Calculated properties

Compound, Space group, Functional, Remark, Result
Cmce BaB2Se6(001)/F-43m TbNiSb(110) interface, -, r2SCAN+rVV10, -, work of separation 1.16 J/m2; shortest interatomic distance across the interface 2.39 Å; interface dipole barrier 0.895 eV
ordered In0.75Ga0.25N, "Cm, No. 8", r2SCAN, -, calculated density 6.74 g/cc; energy relative to competing phases 47 meV/atom; crystal binding energy relative to isolated atoms 3.84 eV per atom
2D heterostructure MoTeSe/MoS2, -, r2SCAN+rVV10 with HSE06 band edges, this method failed a lab check: barrier for holes, ΔEv (MoS2 relative to MoTeSe) -0.460 eV
Fm-3m NiSi2(111)/Fd-3m LiGa(111) interface, -, r2SCAN+rVV10, -, work of separation 1.44 J/m2; shortest interatomic distance across the interface 2.50 Å; CPD 1.43 eV
P42/mnm TiO2(101)/I41/amd NbBO4(110) interface, -, r2SCAN+rVV10, -, work of separation 2.29 J/m2; shortest interatomic distance across the interface 1.85 Å
YZnGe, "P63/mmc, No. 194", r2SCAN, -, theoretical VBM–CBM gap 0.00 eV
In0.5Al0.0625Ga0.4375Sb/In0.5Al0.0625Ga0.4375As0.375Sb0.625 heterojunction (substrate: In0.375Ga0.625Sb(001)), -, HSE06 + spin-orbit coupling, -, ΔEc (In0.5Al0.0625Ga0.4375As0.375Sb0.625 relative to In0.5Al0.0625Ga0.4375Sb) -0.297 eV; ΔEv (In0.5Al0.0625Ga0.4375Sb relative to In0.5Al0.0625Ga0.4375As0.375Sb0.625) 0.125 eV; theoretical bandgap of In0.5Al0.0625Ga0.4375Sb 0.341 eV; theoretical bandgap of In0.5Al0.0625Ga0.4375As0.375Sb0.625 0.169 eV
2D heterostructure InOBr/MoS2, -, r2SCAN+rVV10 with HSE06 band edges, this method failed a lab check: barrier for holes, ΔEv (MoS2 relative to InOBr) 1.69 eV
Fm-3m HfN(100)/P21 HfZrO4(001) [ferroelectric hafnia (100)] interface, -, r2SCAN+rVV10, -, shortest interatomic distance across the interface 2.05 Å; interface dipole barrier -1.63 eV
film of Pbcn W2C(010) on P-31m PbSb2O6(10-11), -, r2SCAN+rVV10 with HSE06 band edges, this method failed a lab check: a barrier's change between two metals on one substrate, Ec − EF at the interface 0.465 eV; EF − Ev at the interface 2.75 eV
Y2Fe2C3, C2/m, r2SCAN, -, mean atomic volume 13.2 Å³ per atom
CaMg5Sb4, "P-3m1, No. 164", HSE06, -, theoretical VBM–CBM gap 0.84 eV